DFT results

Within r²SCAN+U, BaCo₂(AsO₄)₂ (R3̄) (T/K = 600) is found to have a phonon frequency below which 50% of the heat is carried of 55 cm^-1 and a phonon frequency below which 90% of the heat is carried of 237 cm^-1.
monoclinic wolframite-type CuWO₄ (T/K = 600) was studied in r2SCAN, where its lattice thermal conductivity κL in the a direction equals 3.6 W/(m K), its phonon thermal conductivity along b equals 3.3 W/(m K) and its LTC along the c-axis equals 3.5 W/(m K).
AgNiCoF₆ (C2/c) was studied in r²SCAN+U and HSE06, where its high-frequency dielectric constant ε∞ equals 2.97, its ε_ion equals 3.61, its real part of the refractive index equals 1.72, its optical birefringence equals 0.063, its reflectance in the transparent region below the gap equals 0.071 and its electronic polarizability equals 11.3 Å³ per formula unit.
Within r2SCAN, Ca₃GaP₃ (Cmce) (T/K = 600) is found to have a phonon frequency below which 50% of the heat is carried of 45 cm^-1 and a phonon frequency below which 90% of the heat is carried of 139 cm^-1.
Within r2SCAN, AsP₂O₇ (P1) (remark: signs depend on the cell's orientation) is found to have a piezoelectric coefficient d11 of 2.4 pC/N, a piezoelectric coefficient d12 of 5.3 pC/N, a piezoelectric coefficient d13 of -1.2 pC/N, a piezoelectric coefficient d14 of -6.6 pC/N, a piezoelectric coefficient d15 of 10.8 pC/N and a piezoelectric coefficient d16 of 16.6 pC/N.
Electrons in Rb2LiAlBi2 (Ibam) was studied in r²SCAN + spin-orbit coupling (remark: The undoped crystal's own electrons and holes change the coefficient by 10 μV/K or more up to 10¹⁸ per cm³ at 600 K and up to 10¹⁹ at 900 K, and the second set's often at heavier doping and lower temperature too. Those values hang on the gap, and on giving electrons and holes the same relaxation time. r2SCAN usually makes a gap too narrow. HSE06 gives these bands a gap of 0.55 eV), where its S (600 K, doping 1e+18 cm⁻³) equals -495 μV/K, its S (600 K, doping 1e+19 cm⁻³) equals -342 μV/K, its S (600 K, doping 1e+20 cm⁻³) equals -245 μV/K and its S (600 K, doping 1e+21 cm⁻³) equals -124 μV/K.
Within r²SCAN+U, CaLaFeTiO₆ (Pc) is found to have a minimum titanium–oxygen bond distance d_min of 1.95 Å, a minimum iron–oxygen bond distance d_min of 2.01 Å, a minimum calcium–oxygen bond distance d_min of 2.37 Å and a minimum lanthanum–oxygen bond distance d_min of 2.40 Å.
MgSiO₃ (Pbcn) (T/K = 300) was studied in r2SCAN, where its median mean free path (MFP) of heat-conducting phonons equals 13 nm, its median group speed of heat-conducting phonon modes equals 3.9 km s⁻¹ and its thermal-conductivity-weighted median phonon lifetime equals 3.2 ps.
SrCa₄(PO₄)₃F (P6₃) (T/K = 300) was studied in r2SCAN, where its lattice contribution to the thermal conductivity equals 1.5 W/(m K), its lattice thermal conductivity without isotope scattering equals 1.5 W/(m K), its phonon thermal conductivity κph in grains of size 100 nm equals 1.4 W/(m K), its thermal diffusivity α (lattice only) equals 0.65 mm²/s, its constant-volume volumetric heat capacity ρc_v equals 2.29 MJ/(m³ K) and its mode-heat-capacity-weighted average anharmonic linewidth as a percentage of frequency equals 3.5.
rhombohedral PrAlO₃ was studied in r2SCAN, where its ε(0) equals 23.6. Experimentally, it has a static permittivity of 25 (approximate).
cubic ZrPt₃ was studied in r2SCAN, where its electron-phonon interaction constant λel-ph equals 0.06, its proportion of the total e-ph coupling strength λ carried by the three lowest-lying branches equals 28 %, its superconducting transition temperature equals 0.00 K, its superconducting Tc from anisotropic theory equals 0.00 K, its renormalized Sommerfeld coefficient γ0(1 + λep) equals 1.2 mJ/(K² mol of formula units) and its spin-summed density of states at the Fermi energy equals 0.12 per eV per atom.
Conduction-band electrons in ordered Hf₀.₇₅Zr₀.₂₅O₂ (I4̄2m) was studied in r²SCAN + spin-orbit coupling, where its S (900 K, doping 1e+18 cm⁻³) equals -776 μV/K, its S (900 K, doping 1e+19 cm⁻³) equals -578 μV/K, its S (900 K, doping 1e+20 cm⁻³) equals -381 μV/K and its S (900 K, doping 1e+21 cm⁻³) equals -190 μV/K.
Within r2SCAN, CuTaO₃ (C2/m) is found to have a specific heat cv at 298 K of 0.330 J/(g K).
YZnGe (P6₃/mmc) was studied in r²SCAN + spin-orbit coupling (remark: The undoped crystal's own electrons and holes change the coefficient by 10 μV/K or more up to 10²¹ per cm³ at 300 K, up to 10²¹ at 600 K and up to 10²¹ at 900 K, and the second set's often at heavier doping and lower temperature too. Those values, of which some even have their sign reversed, hang on the overlap, and on giving electrons and holes the same relaxation time. r2SCAN can close a real gap. HSE06 gives these bands no gap), where its σ/τ (undoped, 300 K) equals 150 ×10¹⁸ per Ω m s, its σ/τ (undoped, 600 K) equals 150 ×10¹⁸ per Ω m s and its σ/τ (undoped, 900 K) equals 150 ×10¹⁸ per Ω m s.
Within r2SCAN, La2PtO4 (Cmce) is found to have a ⟨ħω_LO⟩ of 47 meV.
Y₂SnS₄ (C2/m) was studied in r²SCAN and r²SCAN+rVV10, where its high-frequency dielectric constant ε∞ equals 7.20, its ε_ion equals 35.4, its real part of the refractive index equals 2.68, its optical birefringence equals 0.262, its reflectance in the transparent region below the gap equals 0.209 and its electronic polarizability equals 29.4 Å³ per formula unit.
Within r²SCAN+U + spin-orbit coupling, La4NiO8 (Cmmm) (remark: The undoped crystal's own electrons and holes change the coefficient by 10 μV/K or more up to 10¹⁹ per cm³ at 900 K, and the second set's often at heavier doping and lower temperature too. Those values hang on the gap, and on giving electrons and holes the same relaxation time. HSE06 gives these bands a gap of 2.18 eV) is found to have a S_undoped(600 K) with DOS scattering of -332 μV/K and a S_undoped(900 K) with DOS scattering of -87 μV/K.
Within r²SCAN+rVV10, InTe (P6̄m2) (T/K = 300) is found to have a median speed of heat-carrying phonons along the lowest-κ direction of 0.67 km s⁻¹ and a median relaxation time τ of the heat carriers in the most thermally resistive direction of 67 ps.
beta-BiAsO₄ was studied in r2SCAN, where its average vibrational frequency of the bismuth atoms equals 91 cm^-1, its average vibrational frequency of the arsenic atoms equals 321 cm^-1 and its average vibrational frequency of the oxygen atoms equals 435 cm^-1.
Al₂CS (I4̄2d) was studied in r2SCAN, where its volume equals 15.2 A^3/atom.
Within r2SCAN, InAlF6 (R-3) is found to have an averaged In self-IFC of 348 N/m, an averaged Al self-IFC of 381 N/m and an averaged F self-IFC of 154 N/m.
Within r²SCAN+rVV10, β-TeO2 (Pbca) is found to have a highest phonon frequency ω_max of 773 cm^-1, a highest zone-center longitudinal optical phonon frequency of 773 cm^-1, a phonon band centre of 329 cm^-1, a first-moment Debye temperature of 632 K, a width of the largest phonon bandgap of 50 cm^-1 and a zero-point energy (ZPE) of 61.3 meV per atom. Experiment gives TeO2 (tetragonal, P41212) a Debye temperature of 232 K (single crystal, calorimetric, low-temperature limit, from heat capacity at 0.06-0.28 K, relaxation calorimetry).
EuCuSF (P4/nmm) was studied in r2SCAN, where its average vibrational frequency of the europium atoms equals 102 cm^-1, its average vibrational frequency of the copper atoms equals 91 cm^-1, its average vibrational frequency of the sulfur atoms equals 220 cm^-1 and its average vibrational frequency of the fluorine atoms equals 268 cm^-1.
Mg₃MnTe₄ (P4̄m2) (T/K = 300) was studied in r²SCAN+rVV10, where its cubic force at classical thermal amplitudes (% of harmonic) equals 23, its percentage contribution of four-phonon processes to the scattering of heat-carrying phonons equals 21 and its percentage of lattice thermal conductivity from wave-like tunnelling equals 1.
Hole carriers in ordered Sr₀.₇₅Ca₀.₂₅F₂ (I4/mmm) was studied in r²SCAN + spin-orbit coupling, where its max. power factor/τ (T = 300 K) equals 37 ×10¹⁰ W/(m K² s), its max. power factor/τ (T = 600 K) equals 49 ×10¹⁰ W/(m K² s) and its max. power factor/τ (T = 900 K) equals 50 ×10¹⁰ W/(m K² s).
Ba₃SrMo₄O₁₆ (P1) was studied in r2SCAN (remark: signs depend on the cell's orientation), where its second-order nonlinear coefficient d14 equals 0.06 pm/V, its second-order nonlinear coefficient d31 equals 0.06 pm/V, its second-order nonlinear coefficient d12 equals -0.05 pm/V and its second-order nonlinear coefficient d11 equals -0.02 pm/V.
Within HSE06 + spin-orbit coupling, SiTe (Cm) is found to have a S_undoped(600 K) with DOS scattering of -440 μV/K and a S_undoped(900 K) with DOS scattering of -245 μV/K.
In3AlAs4 (P-43m) was studied in r²SCAN+rVV10, where its In RMS displacement per axis at 0 K equals 0.041 Å, its Al RMS displacement per axis at 0 K equals 0.053 Å and its As RMS displacement per axis at 0 K equals 0.042 Å.
Within r2SCAN, Pr₂Sn₂O₇ (Fd3̄m) is found to have a volume of 13.8 A^3/atom.
Within r²SCAN + spin-orbit coupling, conduction-band electrons in ordered Cd₀.₇₅Zn₀.₂₅O (Pmn2₁) (remark: The undoped crystal's own electrons and holes change the coefficient by 10 μV/K or more up to 10¹⁸ per cm³ at 600 K and up to 10¹⁹ at 900 K, and the second set's often at heavier doping and lower temperature too. Those values hang on the gap, and on giving electrons and holes the same relaxation time. r2SCAN usually makes a gap too narrow. HSE06 gives these bands a gap of 1.29 eV) is found to have a S (900 K, doping 1e+18 cm⁻³) of -141 μV/K, a S (900 K, doping 1e+19 cm⁻³) of -142 μV/K and a S (900 K, doping 1e+20 cm⁻³) of -74 μV/K.
BaB₂Se₄ (Cc) (T/K = 300) was studied in r²SCAN+rVV10, where its median speed of heat-carrying phonons along the lowest-κ direction equals 1.6 km s⁻¹ and its median relaxation time τ of the heat carriers in the most thermally resistive direction equals 10 ps.
Within r2SCAN, AgHgPS₄ (Pc) is found to have an electron Fröhlich coupling constant of 1.18, an electron polaron stabilization energy of 24 meV, a polaron mass for electrons of 0.38 m0, a Fröhlich coupling constant α for holes of 2.04, an Eb (hole polaron) of 42 meV and a polaron mass for holes of 1.3 m0.